Calculated properties

AlSb (P42/mnm) by BLYP (remark: doubtful: it includes the strain energy of another functional's geometry) => formation energy from the elements -0.32 eV per atom [measured: AlSb (cubic, F-43m): formation enthalpy = -0.26 eV/atom (298 K)]
TiFeCoGa (110) (F-43m), 8.1 Å thick by r2SCAN (remark: doubtful) => average DOS within approximately ±0.2 eV of the Fermi level 0.529 states/eV per atom, spin polarisation near the Fermi level -10.03 %, largest atomic spin magnetic moment 2.427 Bohr magnetons
AgCu2 (I4/mmm) by rev-vdW-DF2 => calculated band gap 0.00 eV
MgMnSe2O8 (I-4m2), neutral missing O atom (site 2 of 2), calculated in a cell of 36 atoms by r2SCAN => average nearest-neighbor outward relaxation at the defect site -0.130 Å, maximum change in position of a host atom 0.439 Å
VNi2Al (Fm-3m) by MACE-MPA-0 (machine-learned potential) => mean atomic volume 12.1 Å³ per atom
Cd3Zn2Te5 (010) (Cm), 6.7 Å thick by BEEF-vdW => ionization energy 5.48 eV
Bi2InS4I (C2/m), (010) surface, 7.9 Å film by HSE06 => surface formation energy 0.17 J m⁻²
Mg2ZnHgSe4 (Cm) by PBEsol => bulk modulus 52 GPa
Ti7NbN8 (R-3m), substitutional H on the N site (site 2 of 4), dopant: H, 12.5% by r2SCAN => average DOS within approximately ±0.4 eV of the Fermi level 0.382 states/eV per atom
SnGe4 (I41/a) by HSE06 (remark: doubtful) => calculated smallest valence-to-conduction band gap at the same k-point 0.316 eV
LiTbSe2 (10-10) (R-3m), 3.5 Å thick by PBEsol => work function Φ 4.87 eV
W3Cr (110) (Fm-3m), 6.5 Å thick by r2SCAN (remark: doubtful) => average DOS within approximately ±0.2 eV of the Fermi level 0.898 states/eV per atom
LiAgLu2Te4 (P2/m) by SCAN (remark: doubtful: it includes the strain energy of another functional's geometry) => excess enthalpy over a mechanical mixture of P-3m1 LiLuTe2 and P-3m1 AgLuTe2 1.564 meV/atom
GeS2 (Fdd2), (010) surface, 15.0 Å film by optPBE-vdW (remark: doubtful: it includes the strain energy of another functional's geometry) => surface formation energy 0.35 J m⁻²
MgCd4O5 (001) (I4/m), 9.2 Å thick by PBEsol => calculated band gap 0.30 eV
O1-NiO2 (P-3m1), Br substituting for O, 5.56% Br by r2SCAN+D3(BJ) => a 2.802 Å, cell parameter along the c axis 4.944 Å, mean dopant-site bond length (CN = 3) 2.391 Å, change in average atomic volume 15.36 %